Calculated properties

ordered Ge0.5Sn0.5Se2, two-dimensional structure, +2.4% biaxial strain in its plane by PBE (remark: without LO-TO splitting) -> highest optical phonon frequency at Γ 261 cm⁻¹
trigonal MgZn2Se3 in P3m1 by LDA (remark: doubtful; without LO-TO splitting) -> highest optical phonon frequency at Γ 331 cm⁻¹
cubic Nb4N in Pm-3m by SevenNet-0 (machine-learned potential) (remark: without LO-TO splitting) -> highest optical phonon frequency at Γ 353 cm⁻¹
HfTiO4 in I-4m2 by PBEsol (remark: without LO-TO splitting) -> highest optical phonon frequency at Γ 684 cm⁻¹